Simulation summary

Al2Ga3In3Sb8 [P3m1] by PET-OMat-S (machine-learned potential) -> min. optical phonon freq. at Γ (imag. as negative) 19.54 1/cm
O4TiV, 2D form, -0.75% uniaxial strain in its plane, at right angles to a shortest lattice vector by DFT-PBEsol -> density of states within about 0.2 eV of the Fermi energy 0.587 states/eV per atom, spin polarization around the Fermi energy 99.81 %, largest atomic spin magnetic moment 0.925 μB, strain-induced change in total energy 0.787 meV per atom, uniaxial membrane stress (negative in compression) -1.091 N/m